Calculated properties

formula & space group & case & functional & remark & result \\
\hline
tetragonal La2Mn2O3Se2 & I4/mmm & non-spin-polarized & DFT-PBEsol & - & V/N 15.2 Å³/atom \\
rhombohedral Al7Te10 & R32 & +1% (10-10) biaxial strain & DFT (LDA) & doubtful: the k-points may have missed a band edge, or a crossing of bands & electron effective mass m* 0.71 m_e \\